| compound | system | theory | remark | result |
|---|---|---|---|---|
| α-cristobalite SiO2(101) with 4.9 single silanols per nm² | reaction O-Hf(C5H5)2Me* + H2O → O-Hf(C5H5)2(OH)* + CH4 (co-reactant's ligand exchange; following O-H* + HfCp2Me2 → O-Hf(C5H5)2Me* + CH4; the grafted Hf is bonded to one O of the surface), 1.63 nm² cell | transition-state theory on rev-vdW-DF2//r2SCAN+rVV10 | r2SCAN+rVV10 missed its lab check on barriers; the saddle may be that of another motion | log10 r (r in s⁻¹ per free site), from the gas phase at 1 Torr and 100 °C -2.8; log10 r (r in s⁻¹ per free site), from the gas phase at 1 Torr and 200 °C -1.8; log10 r (r in s⁻¹ per free site), from the gas phase at 1 Torr and 300 °C -1.2; log10 r (r in s⁻¹ per free site), from the gas phase at 1 Torr and 400 °C -0.7; log10(k/s⁻¹) from the adsorbed state at 100 °C 0.5; log10(k/s⁻¹) from the adsorbed state at 200 °C 3.2 |
| Ge(100)-(2×1), with one I on each dimer atom | etch step (*Ge)2(*GeI)GeI + HF(g) → (*Ge)2GeIF + *GeHI (HF breaking the Ge-Ge dimer bond), 1.28 nm² cell | transition-state theory on HSE06-D3(BJ)//r2SCAN+rVV10 | r2SCAN+rVV10 missed its lab check on barriers; a lower path may exist | log10 r (r in s⁻¹ per free site) from the gas phase at 1 Torr, 25 °C -32.1; log10 r (r in s⁻¹ per free site) from the gas phase at 1 Torr, 250 °C -17.0; log10 r (r in s⁻¹ per free site) from the gas phase at 1 Torr, 600 °C -8.9; log10(k/s⁻¹) from the adsorbed state at 25 °C -26.7; log10(k/s⁻¹) from the adsorbed state at 250 °C -10.5 |